Computed values

formula & case & method & remark & segregation energy from its most stable site in bulk Mo (negative if bound) [eV] \\
\hline
B diffusion along the Σ5(310)[001] symmetric tilt GB in bcc Mo & - & r2SCAN meta-GGA & this method missed its lab check & -3.37 \\
Re diffusion along the coincidence interface of Mo(001) with TiN(001) & matched at 8:9 surface cells, rotated by 45°, TiN strained by -0.7% and -0.7% & DFT (PBEsol) & the same calculation in r2SCAN missed its lab check; an idealized interface & -0.65 \\